| Compound | Space group | Method | Result | measured |
|---|---|---|---|---|
| AuTl₂Sn₃ | P3̄m1 | DFT (r2SCAN) | ρ 9.44 g/cc; decomposition energy ΔE_d (compound minus competing phases) 111 meV atom⁻¹; cohesive energy (E_coh) 2.83 eV/atom; density of states at the Fermi energy 0.42 per eV per atom | - |
| Mo₃Ni₂N | P4₁32 | DFT (r2SCAN) | ρ 9.65 g/cc; decomposition energy ΔE_d (compound minus competing phases) -47 meV atom⁻¹; cohesive energy (E_coh) 5.44 eV/atom; density of states at the Fermi energy 0.39 per eV per atom | - |
| In₃CrO₆ | R3̄ | DFT (r2SCAN) | ρ 6.69 g/cc; decomposition energy ΔE_d (compound minus competing phases) 17 meV atom⁻¹; cohesive energy (E_coh) 4.74 eV/atom | - |
| CuPt-ordered In₀.₅Ga₀.₅P | - | DFT (r2SCAN) | ρ 4.46 g/cc; decomposition energy ΔE_d (compound minus competing phases) 41 meV atom⁻¹; cohesive energy (E_coh) 3.41 eV/atom | - |
| K3AuGe4 | Pmmn | DFT (r2SCAN) | ρ 4.14 g/cc; decomposition energy ΔE_d (compound minus competing phases) -53 meV atom⁻¹; cohesive energy (E_coh) 3.00 eV/atom | - |
| pyrochlore Bi₂Sn₂O₇ | Fd3̄m | DFT (r2SCAN) | ρ 8.49 g/cc; decomposition energy ΔE_d (compound minus competing phases) 21 meV atom⁻¹; cohesive energy (E_coh) 4.39 eV/atom | - |
| Sc₂Ni₂Tl | Cmmm | DFT (r2SCAN) | ρ 7.79 g/cc; decomposition energy ΔE_d (compound minus competing phases) 4 meV atom⁻¹; cohesive energy (E_coh) 4.33 eV/atom; density of states at the Fermi energy 0.56 per eV per atom | - |
| NbFe7Co24 | Pm-3m | DFT (r2SCAN) | ρ 8.76 g/cc; decomposition energy ΔE_d (compound minus competing phases) 108 meV atom⁻¹; cohesive energy (E_coh) 4.76 eV/atom; density of states at the Fermi energy 0.58 per eV per atom | - |
| MnAl₂ | P4/mmm | DFT (r2SCAN) | ρ 3.95 g/cc; decomposition energy ΔE_d (compound minus competing phases) 112 meV atom⁻¹; cohesive energy (E_coh) 3.63 eV/atom; density of states at the Fermi energy 0.36 per eV per atom | - |
| CuHgInTe₃ | Cm | r²SCAN+rVV10 | ρ 6.72 g/cc; decomposition energy ΔE_d (compound minus competing phases) 4 meV atom⁻¹; cohesive energy (E_coh) 2.78 eV/atom | - |
| AgGaTeS | Cc | r²SCAN+rVV10 | ρ 5.52 g/cc; decomposition energy ΔE_d (compound minus competing phases) 27 meV atom⁻¹; cohesive energy (E_coh) 3.38 eV/atom | - |
| Sr₈YMn₁₅Sb₁₆ | Cm | r²SCAN+rVV10 | ρ 5.24 g/cc; decomposition energy ΔE_d (compound minus competing phases) 38 meV atom⁻¹; cohesive energy (E_coh) 3.59 eV/atom; density of states at the Fermi energy 0.31 per eV per atom | - |
| Sr₂TaO₄ | I4/mmm | DFT (r2SCAN) | ρ 6.85 g/cc; decomposition energy ΔE_d (compound minus competing phases) 88 meV atom⁻¹; cohesive energy (E_coh) 6.34 eV/atom; density of states at the Fermi energy 0.26 per eV per atom | - |
| Lu₁₆Zr₁₅SnO₅₆ | Cm | DFT (r2SCAN) | ρ 6.21 g/cc; decomposition energy ΔE_d (compound minus competing phases) 133 meV atom⁻¹; cohesive energy (E_coh) 7.22 eV/atom | - |
| K₂LiInAs₂ | Cmce | r²SCAN+rVV10 | ρ 3.67 g/cc; decomposition energy ΔE_d (compound minus competing phases) -80 meV atom⁻¹; cohesive energy (E_coh) 2.77 eV/atom | - |
| KAu₂Cd₃ | P6/mmm | DFT (r2SCAN) | ρ 8.63 g/cc; decomposition energy ΔE_d (compound minus competing phases) 25 meV atom⁻¹; cohesive energy (E_coh) 2.07 eV/atom; density of states at the Fermi energy 0.30 per eV per atom | - |
| Ba16AsO15 | Im-3m | r²SCAN0 | ρ 5.91 g/cc; decomposition energy ΔE_d (compound minus competing phases) 97 meV atom⁻¹ | - |
| ordered Ba₁.₅Ca₀.₅Zn | P4mm | DFT-PBEsol | ρ 4.35 g/cc; decomposition energy ΔE_d (compound minus competing phases) 31 meV atom⁻¹; density of states at the Fermi energy 1.10 per eV per atom | - |
| InGaSnO5 | P2/m | DFT (r2SCAN) | ρ 6.20 g/cc; decomposition energy ΔE_d (compound minus competing phases) 15 meV atom⁻¹; cohesive energy (E_coh) 4.76 eV/atom | - |
| CuGePSe | R3m | r²SCAN+rVV10 | ρ 5.08 g/cc; decomposition energy ΔE_d (compound minus competing phases) 24 meV atom⁻¹; cohesive energy (E_coh) 3.80 eV/atom; density of states at the Fermi energy 0.12 per eV per atom | - |
| Hf₂TaMn₃ | P6₃/mmc | DFT (r2SCAN) | ρ 11.67 g/cc; decomposition energy ΔE_d (compound minus competing phases) 12 meV atom⁻¹; cohesive energy (E_coh) 5.19 eV/atom; density of states at the Fermi energy 0.75 per eV per atom | - |
| rock-salt TiC | - | r²SCAN+rVV10 | ρ 4.93 g/cc; cohesive energy (E_coh) 7.33 eV/atom; density of states at the Fermi energy 0.124 per eV per atom | density = 4.93 g/cm³ (face-centred cubic, 298 K), cohesive energy = 7.3 eV per atom (rock salt) |
| HoBiSe₃ | Pnma | r²SCAN+rVV10 | ρ 7.81 g/cc; decomposition energy ΔE_d (compound minus competing phases) 61 meV atom⁻¹ | - |
| Sc₅AsSe₄ | Immm | DFT (r2SCAN) | ρ 5.01 g/cc; decomposition energy ΔE_d (compound minus competing phases) 20 meV atom⁻¹; cohesive energy (E_coh) 5.10 eV/atom; density of states at the Fermi energy 0.54 per eV per atom | - |